1. CaHfPb2O6 [F-43m]: AM05 atomic volume 14.4 A^3/atom
2. MnCoIn [I4mm, tetragonal]: HSE ΔHf -0.15 eV/atom
3. Rh7Ag [Fm-3m, cubic], +1.2% biaxial strain in the (001) plane: HSEsol atomic volume 13.7 A^3/atom
4. gamma-Nb4N3 [I4/mmm]: r²SCAN ΔHf -1.18 eV/atom